{"formula": "α-quartz silicon dioxide", "case": "Al_Si–Sn_Si, charge 0, C1 symmetry, local vibrational mode: the only one, mostly of atoms other than the defect's Al, in a phonon gap", "xc": "DFT-r2SCAN", "remark": "its lab check passed, but had no case like this", "harmonic frequency [cm-1]": 1012, "¹⁸O-labelled mode wavenumber in the harmonic approximation (label replacing one ¹⁶O at 1.74 Å from the Al of the defect) [cm-1]": 974}
{"formula": "clean Ru(0001)", "case": "gain peak (mostly the umbrella of CH3 bonded to Si; the higher in wavenumber of 2 such) in the infrared difference spectrum (after less before, reacting groups only, field normal to the surface, 20 cm-1 line width) of the step SiMe3* → SiMe2* + Me* (earlier: SiMe3(NMe2) dissociates at its bond to NMe2), A_cell = 1.0 nm²", "xc": "r2SCAN+rVV10", "remark": "such values missed their lab check in r2SCAN+rVV10; the product may have lower forms", "harmonic vibrational frequency [cm-1]": 1262}
{"formula": "orthorhombic HfO₂ (hafnia)", "sg": "Pca2₁, #29", "case": "C_O–Si_Hf, charge -2, at a 4-fold site of O, C1 symmetry, local vibrational mode: the highest of 2, mainly a stretch of Si-C", "xc": "PBEsol at r2SCAN's lattice", "remark": "its lab check passed, but had no case like this", "harmonic frequency [cm-1]": 834}
{"formula": "otherwise Cl-terminated Si(001)-2×1", "case": "band of the Si-Si stretch of SiH bonded to two Cl and Si (mixed with the motion of the slab's own bonds; symmetric Si-Cl stretch of Cl bonded to Si; one mode per cell) at the reacting site after the step SiHCl3(g) → SiHCl2* + Cl* (at the two atoms of one dimer (bare Si and bare Si)), A_cell = 2.4 nm²", "xc": "DFT-PBEsol", "remark": "the product may have lower forms; less sure, as it couples to atoms that were held", "harmonic vibrational frequency [cm-1]": 418}
{"formula": "clean bixbyite-type In₂O₃(111) surface", "case": "band of the skeletal bend at Mo bonded to Cl and three O (mixed with the skeletal bend at In bonded to six O; one mode per cell) at the reacting site after the step MoO2Cl2 → MoO2Cl* + Cl*, A_cell = 1.8 nm²", "xc": "r2SCAN+rVV10", "remark": "such values missed their lab check in r2SCAN+rVV10; other bonds also changed, which the equation doesn't show; noisy force constants; the product may have lower forms", "harmonic vibrational frequency [cm-1]": 329}
{"formula": "rutile SnO2", "sg": "P42/mnm", "case": "N on O's site next to Zn on Sn's site, charge +2, C1 symmetry, local vibrational mode: the 2nd highest of 2 found about its light atoms, an asymmetric O-N-O stretch", "xc": "DFT-r2SCAN", "remark": "its lab check passed, but had no case like this", "harmonic frequency [cm-1]": 827, "harmonic LVM frequency (defect nitrogen as ¹⁵N instead of ¹⁴N) [cm-1]": 814}
{"formula": "β-Si₃N₄(0001) with surface densities of 6.0 nm⁻² for NH₂ and 6.0 nm⁻² for NH", "case": "loss peak (mostly the scissor of NH2 bonded to Si) in the infrared difference spectrum (after less before, reacting groups only, field normal to the surface, 20 cm-1 line width) of the step N-H* + B2H6 → N-B2H5* + H2, A_cell = 1.5 nm²", "xc": "r2SCAN+rVV10", "remark": "such values missed their lab check in r2SCAN+rVV10; the product may have lower forms", "harmonic vibrational frequency [cm-1]": 1528}
{"formula": "beta-gallium(III) oxide", "sg": "C2/m, #12", "case": "Li_Ga–Si_Ga, charge 0, at a 4-fold site of Ga, C1 symmetry, local vibrational mode: the 2nd highest of 3, mainly a stretch of O-Si", "xc": "HSE06 at r2SCAN's lattice", "remark": "its lab check passed, but had no case like this", "harmonic frequency [cm-1]": 870}